Computed values

At the strained cells' stresses (r²SCAN+rVV10) level, monoclinic AgZnGaTe3 (Cm) shows an input longitudinal modulus for the AMSET calculation of 76 GPa.
According to strained cells' stresses (r²SCAN+rVV10), cubic Cd4TeSe3 (P-43m) (temperature: 300, carriers: electrons, doping: 18) has an input longitudinal modulus for the AMSET calculation of 69 GPa.
According to strained cells' stresses (r²SCAN), tetragonal MgCdZn2Te4 (I-4) (temperature: 900, bands: hse06, carriers: holes, doping: 19) has an input longitudinal modulus for the AMSET calculation of 68 GPa.
According to strained cells' stresses (r²SCAN+D4), rhombohedral dibismuth tritelluride has an input longitudinal modulus for the AMSET calculation of 49 GPa.
At the strained cells' stresses (r²SCAN+rVV10) level, ThOTe (P4/nmm) shows an input longitudinal modulus for the AMSET calculation of 158 GPa.
According to strained cells' stresses (r²SCAN+rVV10), MgCd3Se4 (I-42m) has an input longitudinal modulus for the AMSET calculation of 73 GPa.
At the strained cells' stresses (r²SCAN) level, tetragonal Ag2CdGeSe4 (I-4) (temperature: 600, bands: hse06, carriers: electrons, doping: 19) shows an input longitudinal modulus for the AMSET calculation of 69 GPa.
At the strained cells' stresses (r²SCAN+U) level, CuVO3 (P-1) (temperature: 600, bands: hse06, carriers: electrons, doping: 19) shows an input longitudinal modulus for the AMSET calculation of 63 GPa.
According to strained cells' stresses (r²SCAN+rVV10), rhombohedral PbSb2Te4 (R-3m) has an input longitudinal modulus for the AMSET calculation of 62 GPa.
According to strained cells' stresses (r²SCAN), Rb2SiAs2 (Ibam) has an input longitudinal modulus for the AMSET calculation of 35 GPa.
According to strained cells' stresses (r²SCAN), Ag2MgSiSe4 (I-42m) has an input longitudinal modulus for the AMSET calculation of 74 GPa.
At the strained cells' stresses (r²SCAN+rVV10) level, CuPdSbS3 (P212121) shows an input longitudinal modulus for the AMSET calculation of 94 GPa.
According to strained cells' stresses (r²SCAN), Ag2CdSiTe4 (I-42m) (temperature: 900, bands: hse06, carriers: holes, doping: 19) has an input longitudinal modulus for the AMSET calculation of 64 GPa.
According to strained cells' stresses (r²SCAN+rVV10), BiNbO4 (Pnna) has an input longitudinal modulus for the AMSET calculation of 141 GPa.
According to strained cells' stresses (r²SCAN+rVV10), tetragonal Zn2TeS (I-42d) (temperature: 600, bands: hse06, carriers: holes, doping: 19) has an input longitudinal modulus for the AMSET calculation of 105 GPa.
At the strained cells' stresses (r²SCAN+rVV10) level, beta-lithium metagallate shows an input longitudinal modulus for the AMSET calculation of 165 GPa.